SnPb<sub>4</sub>Te<sub>5</sub>(1 1 0) (I4/mmm), slab thickness = 9.6 Å
functional: r²SCAN+rVV10
E<sub>surf</sub>: 0.37 J m-2

AlZr<sub>6</sub>As<sub>2</sub>, (10-10) slab, ~13 Å thick, indexed on the ordered crystal's axes, outermost Zr replaced by Sc
functional: HISS
workfunction: 3.04 eV